Computed values

Within PET-MAD-S 1.6 (machine-learned potential), the (100) surface plane of In4GaP5 (Imm2) (d_slab = 4.1 Å) is found to have a surface energy σ of 0.6 J/m^2.

An isolated sheet of Sn4S4Te3Se (P3m1) (2L) was studied in DFT-PBEsol, where its calculated VBM–CBM gap equals 0.0 eV.

Within MACE-MPA-0+D3(BJ) (machine-learned potential), the (001) surface plane of La2CdSnO6 (P2_1/c) (d_slab = 12.0 Å) is found to have a surface energy σ of 1.1 J/m^2.

Within WC, the (001) surface plane of MoFe2B4 (Immm) (d_slab = 6.3 Å) (remark: doubtful: it includes the strain energy of another functional's geometry) is found to have a surface energy σ of 2.8 J/m^2.

The (11-20) surface plane of TaNbC2 (P-6m2) (d_slab = 3.7 Å) was studied in RPBE, where its near-Fermi-level density of states (DOS, window half-width ≈ 0.2 eV) equals 0.283 states/eV per atom.

In3AsP2 (Cc) was studied in GFN1-xTB (tight binding), where its bulk elastic modulus equals 62 GPa.

Sr3Ca3Hg4 (Amm2) was studied in PBE+D3 (remark: doubtful: it includes the strain energy of another functional's geometry), where its formation energy from the elements equals -0.4 eV atom⁻¹.

Within PET-OMat-S+D3(BJ) (machine-learned potential), the (0001) surface plane of hexagonal LaCl3 (P6_3/m) (d_slab = 4.4 Å) is found to have a surface energy σ of 0.3 J/m^2.

Within MACE-MPA-0 (machine-learned potential), Ru2NiAl3 (Cmmm) is found to have a formation energy from the elements of -0.7 eV atom⁻¹.

The (10-10) surface plane of NbW2 (P-3m1) (d_slab = 7.8 Å) was studied in PET-OMat-S (machine-learned potential), where its surface energy σ equals 3.3 J/m^2.

Within PBE+D3(BJ), a neutral Ga vacancy (site 1 of 8) in Ga8Se5S3 (P3m1) (48-atom cell, from the pure elements) is found to have an E_form of 3.3 eV.

Within DFT-PBEsol, the (010) surface plane of Al2B2N3P (Cm) (d_slab = 6.7 Å) is found to have an electron affinity of 3.3 eV.